| Crystal | Space group | Theory | Result | measured |
|---|---|---|---|---|
| monoclinic Cr₂FeO₇ | C2 | r2SCAN+U | density 3.30 g/cm³; energy above competing phases 49 meV/atom | - |
| trigonal ScCo₂KSe₄ | P3̄m1 | r2SCAN+rVV10 | density 4.58 g/cm³; energy above competing phases 66 meV/atom; cohesive energy 4.27 eV/atom | - |
| tetragonal dichromium boride | - | DFT (PBE) | density 6.77 g/cm³; energy above competing phases 1 meV/atom; cohesive energy 5.21 eV/atom; states at Fermi level 0.88 per eV per atom | density = 6.53 g/cm³ (CuAl2 type, theoretical (X-ray) density) |
| tetragonal In₂AgKTe₄ | I4̄ | r2SCAN+rVV10 | density 5.22 g/cm³; energy above competing phases 111 meV/atom; cohesive energy 2.92 eV/atom | - |